DFT results

Within DFT-r2SCAN, ZrCuGeAs(100) surface (space group P4/nmm) (9.2 Å film) is found to have an average nearest-neighbour interatomic distance of 2.549 Å, an extent of the slab's atomic coordinates along the surface normal of 7.702 Å and a minimum nearest-neighbour distance of 2.357 Å.
Within MACE-MPA-0 (machine-learned potential), N incorporated on the O sublattice (N_O) in ZrTi₂PdO (zirconium titanium palladium oxide) (space group I4/mcm) (1 in 6) is found to have a substitution energy of 1.71 eV.
Within MACE-MPA-0 (machine-learned potential), the (100) facet of La₂Pd₂Te (lanthanum palladium telluride) (space group P4/mbm) (3.9 Å film) is found to have a surface energy σ of 0.67 J/m^2.
Within DFT (LDA), Bi incorporated on the Te sublattice (Bi_Te) (next to 1 Cd and 3 Hg) in ordered Cd₀.₇₅Hg₀.₂₅S₀.₅Te₀.₅ (space group R3m) (1 in 8) (remark: doubtful: the moment doesn't fit the electron count, so bands are partly filled on this k-mesh) is found to have a net spin magnetisation per cell of 0.651 μB and a largest on-site spin moment of 0.243 μB.
The (101̄0) facet of Eu-Cd-Sn compound EuCdSn (space group P6₃mc) (4.2 Å film) was studied in DFT-r2SCAN, where its DOS spin polarization near EF equals 69.46 % and its largest on-site spin moment equals 6.555 μB.
The (112̄0) facet of Rh-Co-Pt compound RhCoPt₂ (space group R3̄m) (4.0 Å film) was studied in HSEsol, where its electronic density of states near the Fermi level (within about 0.2 eV) equals 0.353 states/eV per atom and its largest on-site spin moment equals 2.469 μB.
B2NP (space group Pmc21) was studied in SCAN, where its orientationally averaged effective hole mass (harmonic average) equals 0.300 mₑ.
Cs₂LuAgF₆ (cesium lutetium silver fluoride) (space group Fm3̄m) was studied in N12-SX, where its calculated Eg^dir equals 5.170 eV.
Within HISS, Co3CuAu5In6 (space group Cm) (far pair) (remark: doubtful) is found to have a net spin magnetisation per cell of 11.99 μB.
The (101̄0) facet of Ba-Pt-In compound BaPt₂In (space group P6₃/mmc) (4.0 Å film) was studied in DFT-HSE06 (remark: doubtful: it includes the strain energy of another functional's geometry), where its surface energy σ equals 1.02 J/m^2.
Within vdW-DF3-opt2, Ge incorporated on the C sublattice (Ge_C) in antiperovskite Ni₃ZnC (1 in 8) (remark: doubtful: it includes the strain energy of another functional's geometry) is found to have a substitution energy of 1.16 eV.
Within DFT-PBEsol, Zn incorporated on the Ag sublattice (Zn_Ag) in Hf-Ag-Cu compound Hf₂AgCu (space group P4mm) (1 in 8) is found to have a substitution energy of 0.02 eV.
W incorporated on the Hf sublattice (W_Hf) in HfCoSi (hafnium cobalt silicide) (space group Pnma) (12.5% W) was studied in DFT-r2SCAN, where its electronic density of states near the Fermi level (within about 0.4 eV) equals 0.577 states/eV per atom.
Ga incorporated on the Ge sublattice (Ga_Ge) in ScAgGe (scandium silver germanide) (space group P6̄m2) (1 in 12) was studied in DFT-r2SCAN, where its electronic density of states near the Fermi level (within about 0.4 eV) equals 0.256 states/eV per atom.
A (100) film of MnCoSn4 (about 10 Å thick) was studied in PBEsol+DMFT, where its maximum PM-phase persistent d-shell moment equals 3.176 μB and its largest instantaneous d-shell magnetic moment equals 3.384 μB.
Cd incorporated on the Na sublattice (Cd_Na) in Na₂RuF₆ (sodium ruthenium fluoride) (space group P3̄1m) (1 in 6) was studied in DFT-PBEsol, where its electronic density of states near the Fermi level (within about 0.4 eV) equals 0.447 states/eV per atom, its DOS spin polarization near EF equals -96.32 %, its net spin magnetisation per cell equals 5 μB and its largest on-site spin moment equals 1.066 μB.
Within DFT (LDA), Cd incorporated on the Ga sublattice (Cd_Ga) (site 1 of 3) in Ga₅Al₂Sb₇ (gallium aluminum antimonide) (space group P1) (1 in 10) is found to have a calculated HOMO-LUMO energy gap ΔEHL of 0.000 eV.
Within optB86b-vdW, α-Sn (space group Fd-3m) is found to have an electronic density of states near the Fermi level (within about 0.4 eV) of 0.098 states/eV per atom.
The (101̄0) facet of Y-Ni-Cu compound Y₂Ni₃Cu (space group P6₃/mmc) (4.4 Å film) was studied in DFT (LDA), where its electronic density of states near the Fermi level (within about 0.2 eV) equals 0.955 states/eV per atom.
Within PBEsol+DMFT, the Mg-Mn-Sn compound MgMnSn₄ (space group Fmmm) is found to have a maximum PM-phase persistent d-shell moment of 1.396 μB and a largest instantaneous d-shell magnetic moment of 2.408 μB.
Zn substituting for In (4-fold site) in CaIn5O8 (space group F-43m) (1 in 20) was studied in DFT-r2SCAN, where its lattice parameter along the a axis equals 9.234 Å, its ⟨d⟩ from the doped site to its 4 NNs equals 2.082 Å and its relative change in volume per atom equals -1.371 %.
Within DFT-PBEsol, BaPd₂SnSb (barium palladium tin antimonide) (space group P2₁/m) (remark: without LO-TO splitting) is found to have a highest Γ-point phonon frequency of 177 cm-1.
Within DFT-r2SCAN, a neutral Ni-site vacancy (V_Ni) in Ni₂AlO₄ (nickel aluminum oxide) (space group I4₁/amd) (28-atom cell) is found to have an electronic density of states near the Fermi level (within about 0.4 eV) of 0.242 states/eV per atom, a DOS spin polarization near EF of 79.23 %, a net spin magnetisation per cell of 8 μB and a largest on-site spin moment of 1.569 μB.
A neutral Zn-site vacancy (V_Zn) (site 1 of 2) in ordered Cd₀.₆Zn₀.₄Se₀.₂Te₀.₈ (space group R3m) (40-atom cell, from the pure elements) was studied in vdW-DF3-opt2 (remark: doubtful: it includes the strain energy of another functional's geometry), where its defect formation energy equals 1.99 eV.